Computed values

gas-phase electron-impact dissociative ionization LuI2 + e⁻ → I⁺ + LuI + 2e⁻ | ωB97M-V//ωB97X-D3(BJ) (remark: not checked against measurements; includes a large, rough spin-orbit shift) | 0 K thermochemical threshold energy: 13.23 eV
the gas-phase ion-pair formation e⁻ + SnHF2 → SnF2⁺ + H⁻ + e⁻ | PBE0-D3(BJ)//ωB97X-D3(BJ) (remark: not checked against measurements) | 0 K thermochemical threshold energy: 11.19 eV
gas-phase electron-impact dissociative ionization CF3CHF + e⁻ → H⁺ + CF3CF + 2e⁻, parent molecule: 1,2,2,2-tetrafluoroethyl radical | PBE0-D3(BJ)//ωB97X-D3(BJ) (remark: not checked against measurements) | 0 K thermochemical threshold energy: 17.94 eV
gas-phase electron-impact reaction e + Co(O2CH) → Co + O2CH⁺ + 2e with rearrangement of the cation | CCSD(T)//ωB97X-D3(BJ) (remark: not checked against measurements) | 0 K thermochemical threshold energy: 11.71 eV